We ran HSE03 on a (10-10) thin film of Ta2Fe3Co (thickness t ≈ 12 Å (ordered-cell indices), Mo substitution at the outermost Fe sites) (remark: doubtful) and found that its work function is 4.24 eV.

When a 2D form of orthorhombic SnReS4 [Pmma] (2L) is calculated with DFT (LDA), the work function is 3.57 eV.

When a (001)-oriented orthorhombic Pb3SeTe2 surface [Immm] (thickness t = 6.7 Å) is calculated with DFT-r2SCAN, the work function is 4.67 eV.

When a (100)-oriented orthorhombic ZrIrCu surface [Cmcm] (thickness t = 8.4 Å) is calculated with vdW-DF3-opt1, the work function is 4.58 eV.

When a (100) thin film of La3Pd (slab thickness of about 7 Å) is calculated with DFT-HSE06, the work function is 2.87 eV.

We ran DFT (LDA) on a (11-20) thin film of LaY4Al2 (thickness t ≈ 8 Å (ordered-cell indices), In substitution at the outermost Al sites) and found that its work function is 3.65 eV.

We ran DFT-r2SCAN on the (11-20) surface of Ir3Co [P-6m2] (4.0 Å film) (remark: doubtful) and found that its work function is 4.89 eV.

When the (100) surface of Mo2CoNi [I4/mmm] (3.7 Å film) is calculated with DFT-r2SCAN, the work function is 4.35 eV.

When a (10-10) thin film of Hf6Sb2As (thickness t ≈ 13 Å (ordered-cell indices), Ti substitution at the outermost Hf sites) is calculated with HISS (remark: doubtful), the work function is 3.82 eV.

We ran TM on a (0001)-oriented C40 TiSi2 surface (thickness t = 8.7 Å) and found that its work function is 3.84 eV. Experimentally, TiSi2 (Fddd) has a work function of 4.1 eV.

When the (010) surface of MgPtPd4 [Cmmm] (17.4 Å film) is calculated with r²SCAN+SOC, the work function is 4.89 eV.

We ran rev-vdW-DF2 on a (11-20)-oriented hexagonal MoRuGe surface [P-6m2] (thickness t = 4.2 Å) and found that its work function is 4.70 eV.

We ran HSE12s+SOC on a (100)-oriented tetragonal WMoCr surface [P4/nmm] (thickness t = 7.6 Å) and found that its work function is 3.87 eV.

When a (11-20)-oriented rhombohedral Hf2GaC surface [R-3m] (thickness t = 6.5 Å) is calculated with rev-vdW-DF2, the work function is 3.47 eV.

When a (10-10)-oriented trigonal Ca2Au6Sb surface [P-3m1] (thickness t = 16.5 Å) is calculated with DFT-HSE06, the work function is 3.79 eV.

When a (11-20)-oriented rhombohedral MnFe3Co3 surface [R3m] (thickness t = 6.1 Å) is calculated with DFT-PBEsol (remark: doubtful), the work function is 4.30 eV.